Computed values

crystal	symmetry	case	functional	remark	result
P substituting for Co at the coincidence interface of Si-terminated CoSi2(111) with bcc Ta(110)	-	on the most compressed Co site, 1 solute/1.22 nm², 5:8 surface cells, twisted by 24.7°, Ta strained by 0.5% and -1.5% in plane	r2SCAN meta-GGA	not checked against measurements; an idealized interface, with no sites tried inside the Ta	segregation energy E_seg (zero: solute substituting in bulk CoSi2, negative: bound) 0.80 eV
chd adsorbed on Rh(111) precovered with 1.9 (EtCp) per nm²	-	1.57 nm² cell, chd: 1,3-cyclohexadiene	RPBE//rev-vdW-DF2	the same calculation in rev-vdW-DF2 missed its lab check on clean surfaces	adsorption energy E_ads (negative = bound) -0.39 eV
bare Al(111) surface	-	ordered monolayer of the thiol C8H18S (R-SH → RS* + ½ H2, R = octyl), surface density 4.15 molecules per nm², 2 in each cell	rev-vdW-DF2	not checked against measurements	work function of the unfunctionalized surface 4.23 eV
alpha-quartz GeO2	P3_121	complex of O-site N and O-site N (NO–NO), charge +1, C1 symmetry, local vibrational mode: the 3rd highest of 5, in a phonon gap	HSE06 at r2SCAN's lattice	its lab check passed, but had no case like this	wave number within the harmonic approximation 806 cm^-1